compound; symmetry; system; experimental value; functional; remark; result
Sc2IrCo; Fm-3m; (110) surface, 11.1 Å film; -; HSE; -; work function Φ 4.00 eV
CaAl2Te4; No. 97; -; -; PET-MAD-S 1.6 (machine-learned potential); -; "arithmetic mean of the Voigt and Reuss shear moduli 12.89 GPa; Young's modulus E in the Hill approximation 33.65 GPa; C11 34.14 GPa; C12 28.42 GPa; C13 15.95 GPa; C33 76.31 GPa"
BiAlTe3; P21/m; (001) surface, 21.4 Å film; -; GGA-PBEsol; -; electron affinity χ 4.03 eV
In2Ga2N3As; No. 160; (11-20)-oriented surface, thickness t = 7.1 Å; -; r2SCAN+D3(BJ)-ATM; doubtful: it includes the strain energy of another functional's geometry; γ_surf 0.96 J/m2
K3H2GeNO3; No. 2; neutral vacant N site (Va_N), 40 atoms/cell; -; r²SCAN; -; "net magnetic moment of the simulation cell (spin only) 1 Bohr magnetons; maximum atom-resolved spin moment 0.040 Bohr magnetons"
IrPd2Te6; P-31m; neutral Pd vacancy, 27-atom cell; -; r2SCAN+SOC; -; electronic DOS in a window of about ±0.4 eV centered on the Fermi energy 0.383 states/eV per atom
chalcopyrite silver aluminum selenide; -; Li-for-Al substitution (Li_Al), 1 of 8 replaced; -; r²SCAN; -; "net magnetic moment of the simulation cell (spin only) 1.924 Bohr magnetons; maximum atom-resolved spin moment 0.128 Bohr magnetons"
Na2HgF4; No. 12; -; -; vdW-DF3-opt2; -; average electron effective mass 0.68 m_0
WZnAl2; No. 119; neutral Zn-on-W antisite (Zn_W), 36 atoms/cell; -; r²SCAN; -; electronic DOS in a window of about ±0.4 eV centered on the Fermi energy 0.190 states/eV per atom
Ba4Pt4In2SnPbGe8; I4mm; -; -; HSE; -; calculated bandgap energy 0.00 eV
MgYTl; -; slab model of the (10-10) surface, about 13 Å thick, with aluminum in place of the outermost thallium; -; GGA-PBEsol; -; electronic DOS in a window of about ±0.2 eV centered on the Fermi energy 0.755 states/eV per atom
Rb2Se2O7; No. 15; Cl-for-O substitution (Cl_O) (site 1 of 4), 1 of 28 replaced; -; HSE; -; relative variation of the volume per atom 7.225 %
CuIn2Sb2; No. 14; (001)-oriented surface, thickness t = 8.4 Å; -; GGA-PBEsol; -; calculated bandgap energy 0.00 eV
SrAl2P2; P63/mmc; Pb substituting for Al, 1 in 12; -; HSE; doubtful; "calculated width of the largest electronic gap close to EF 0.449 eV; net magnetic moment of the simulation cell (spin only) 0.500 Bohr magnetons; maximum atom-resolved spin moment 0.022 Bohr magnetons"
Mo2ReS5Te; Cm; sheet, 1 layer; -; rVV10; -; electronic DOS in a window of about ±0.2 eV centered on the Fermi energy 0.495 states/eV per atom
TiCrAs; No. 189; neutral As-on-Ti antisite (As_Ti), 27 atoms/cell; -; HSE12; -; "electronic DOS in a window of about ±0.4 eV centered on the Fermi energy 0.252 states/eV per atom; spin polarization near the Fermi level -10.68 %; net magnetic moment of the simulation cell (spin only) 18.58 Bohr magnetons; maximum atom-resolved spin moment 3.133 Bohr magnetons"
BaCa2Mg; -; slab model of the (110) surface, about 12 Å thick, orientation given in the ordered crystal's axes, with lithium in place of the outermost calcium; -; GGA-PBEsol; doubtful; electronic DOS in a window of about ±0.2 eV centered on the Fermi energy 0.915 states/eV per atom
BaCuN; No. 131; neutral vacant Cu site (Va_Cu), 24-atom supercell, elemental reference states; -; AM05; doubtful: it includes the strain energy of another functional's geometry; formation energy E_f 1.00 eV
Ni2ZrSnO6; No. 146; neutral vacant Sn site (Va_Sn), 40 atoms/cell; -; HSE; not the ground state; "calculated width of the largest electronic gap close to EF 1.433 eV; calculated energy separation between the highest filled and lowest empty states 0.000 eV; net magnetic moment of the simulation cell (spin only) 12 Bohr magnetons; maximum atom-resolved spin moment 1.712 Bohr magnetons"
Ga7AlAs8; No. 42; Si-for-Ga substitution (Si_Ga) (site 2 of 3), 1 of 14 replaced; -; GGA-PBEsol; doubtful; substitution energy E_sub 1.14 eV
Cd5S2Se3; I-4m2; neutral Cd interstitial, 30-atom cell, from the pure elements; -; r2SCAN+SOC; doubtful: it includes the strain energy of another functional's geometry; formation energy E_f 2.38 eV
Ba2Pd6AlB; No. 12; neutral interstitial H (H_i), 30 atoms/cell; -; HSE; -; electronic DOS in a window of about ±0.4 eV centered on the Fermi energy 0.302 states/eV per atom
Sc4Rh2Ga; No. 166; (0001)-oriented surface, thickness t = 21.8 Å; -; GGA-PBEsol; -; work function Φ 2.82 eV
ZrAuGa; -; (110) film, about 13 Å thick, with In for the outermost Ga; -; HSE12+SOC; -; calculated bandgap energy 0.00 eV
monoclinic As2Se3; P21/c; -; band gap = 1.8 eV; CAM-B3LYP; -; "calculated width of the largest electronic gap close to EF 5.000 eV; calculated energy separation between the highest filled and lowest empty states 5.000 eV"
YCo2Ge2; P4/nmm; (100) surface, 6.0 Å film; -; SG4; -; electronic DOS in a window of about ±0.2 eV centered on the Fermi energy 0.723 states/eV per atom
BaZn3Ga; I4mm; -; -; HSE; doubtful: it includes the strain energy of another functional's geometry; ΔHf -0.26 eV/atom
Ag2AlGaS4; No. 5; -; -; HSE; -; calculated bandgap energy 2.73 eV
Na5BrI4; No. 139; (100)-oriented surface, thickness t = 9.0 Å; -; optPBE-vdW; -; electron affinity χ 2.80 eV
Ta2VMo3; No. 123; (101)-oriented surface, thickness t = 9.0 Å; -; GGA-PBEsol; -; γ_surf 3.35 J/m2
In4Al2P5As; No. 25; Ti-for-Al substitution (Ti_Al) (site 1 of 2), 1 of 4 replaced; -; vdW-DF-cx; -; maximum atom-resolved spin moment 0.905 Bohr magnetons
Ca3Ir2Zn3; Cmcm; (001) surface, 22.2 Å film; -; MGGAC; -; electronic DOS in a window of about ±0.2 eV centered on the Fermi energy 0.293 states/eV per atom